Calculated properties

DFT-LDA run on CaCo2O4 [Cmcm, #63], -2.25% biaxial strain in the (001) plane, other dimensions held finished: mean in-plane stress σ∥ (positive = tensile) = -12.85 GPa
r2SCAN+D3(BJ) run on PAsO4 [Pnma], -3% biaxial strain in the (100) plane finished: mean in-plane stress σ∥ (positive = tensile) = -5.280 GPa
GGA-PBEsol run on L10 TiGa [P4/mmm, #123], +2.4% biaxial strain in the (001) plane, other dimensions held (remark: doubtful) finished: mean in-plane stress σ∥ (positive = tensile) = 5.964 GPa
GGA-PBE run on alpha-trisilicon tetranitride, +1.5% biaxial strain in the (0001) plane finished: mean in-plane stress σ∥ (positive = tensile) = 6.881 GPa
r²SCAN run on Au2Pb [Fd-3m, #227], +2% biaxial strain in the (001) plane, other dimensions held finished: mean in-plane stress σ∥ (positive = tensile) = 3.511 GPa
GGA-PBEsol run on ordered Ge1.5Si1.5N4 [R3, #146], +2% biaxial strain in the (10-10) plane, other dimensions held finished: mean in-plane stress σ∥ (positive = tensile) = 10.41 GPa
GGA-PBE run on Hg2Zn3SeTe4 [Imm2], +1.5% biaxial strain in the (001) plane finished: mean in-plane stress σ∥ (positive = tensile) = 0.716 GPa
r²SCAN run on ordered Ba0.5Sr0.5HfO3 [Fm-3m, #225], -1.2% biaxial strain in the (001) plane finished: mean in-plane stress σ∥ (positive = tensile) = -5.224 GPa